DFT results

HSE06 gives a (1 0 0)-oriented CuPtRhNb surface (I-4m2, No. 119) (3.9 Å film) a D(E) averaged from about 0.2 eV below to about 0.2 eV above EF of 0.321 states/eV per atom. vdW-DF3-opt2 predicts that a (1 0 0)-oriented ZnCu2O3 surface (Pmmn, No. 59) (5.9 Å film) has a D(E) averaged from about 0.2 eV below to about 0.2 eV above EF of 0.759 states/eV per atom. HSE06 gives the (10-10) surface of AcOH (R-3m) (4.8 Å film) a theoretical smallest direct gap of 2.395 eV. r²SCAN+D3(BJ)-ATM gives a (1 0 0)-oriented IrRb4O4 surface (I4/m, No. 87) (4.1 Å film) (remark: not the ground state) a maximum site-projected spin moment of 1.321 Bohr magnetons. BLYP predicts that In2NiY (Cmcm, No. 63) has a D(E) averaged from about 0.4 eV below to about 0.4 eV above EF of 0.546 states/eV per atom. r²SCAN+rVV10 gives a neutral thallium vacancy defect in GaTl2LiF6 (P-3m1, No. 164) (30-atom cell, from the pure elements) an energy of formation of 3.84 eV. HSE12+SOC gives a (1 0 0)-oriented PtCuCaGe2 surface (I-4m2, No. 119) (4.2 Å film) (remark: doubtful: it includes the strain energy of another functional's geometry) a surface energy γ of 0.89 J m-2. PET-OMAD-S (machine-learned potential) predicts that a (0 1 0)-oriented HfSc4N5 surface (Immm, No. 71) (4.5 Å film) has a surface energy γ of 1.38 J m-2. PBEsol predicts that In2Ag2AuPd2 (C2/m, No. 12) has a volume of 17.3 Å^3/atom. MS1 gives VNbO5 (P2_1/m, No. 11) (remark: doubtful: it includes the strain energy of another functional's geometry) a formation energy referenced to the P21/m phases of V2O5 and Nb2O5 of 29.30 meV per atom. r²SCAN+SOC gives a (1 1 0)-oriented GaAg2PdF6 surface (P-1, No. 2) (6.5 Å film) a D(E) averaged from about 0.2 eV below to about 0.2 eV above EF of 0.396 states/eV per atom. HSE06 predicts that a neutral Cu interstitial in Ga2AlBAs4 (Cm) (48-atom cell, from the pure elements) (remark: doubtful: it includes the strain energy of another functional's geometry) has an energy of formation of 1.92 eV. TM gives a (1 0 0)-oriented CuBaGe3 surface (I4mm, No. 107) (9.0 Å film) (remark: doubtful) a D(E) averaged from about 0.2 eV below to about 0.2 eV above EF of 0.326 states/eV per atom. EAM (force field) gives Ni2Ta3 (I4/mmm, No. 139) an incompressibility of 138 GPa. r²SCAN+SOC predicts that a (1 0 0)-oriented Pt4Mo surface (I4/m, No. 87) (12.4 Å film) has a D(E) averaged from about 0.2 eV below to about 0.2 eV above EF of 0.774 states/eV per atom. LDA predicts that AlGaPbBr6 (R3) has a volume of 29.3 Å^3/atom. HSE06 predicts that a (0 1 0)-oriented CdMgO2 surface (Pmmn, No. 59) (4.5 Å film) has a theoretical smallest direct gap of 2.951 eV. r2SCAN predicts that a (1 1 0)-oriented vanadium dioxide surface (Cmcm, No. 63) (14.0 Å film) has a surface energy γ of 1.15 J m-2. LDA gives the (010) surface of CaAgSb (Pnma) (6.8 Å film) an electron affinity χ of 4.13 eV. r²SCAN+D3(BJ) predicts that a tellurium dopant on a selenium site (site 3 of 7) in Sn3TiSSe7 (Pm, No. 6) (1 in 14) has a substitution energy E_sub of 0.65 eV. r²SCAN+SOC gives a sulfur dopant on a tellurium site (site 1 of 3) in Sc4SiTe3 (P2/c, No. 13) (1 in 12) (remark: doubtful: it includes the strain energy of another functional's geometry) a substitution energy E_sub of -1.27 eV. r2SCAN gives MgPt2Ga (P63/mmc) an E_form of -0.76 eV per atom. r²SCAN+SOC predicts that CsRb4Br5 (I4/mmm) has a reciprocal of the direction-averaged inverse hole effective mass of 1.440 m_e. SG4 predicts that neutral antisite molybdenum on the selenium sublattice (site 1 of 4) in Mo2TiWSe8 (Imm2, No. 44) (24-atom cell, from the pure elements) (remark: doubtful: it includes the strain energy of another functional's geometry) has an energy of formation of 3.81 eV.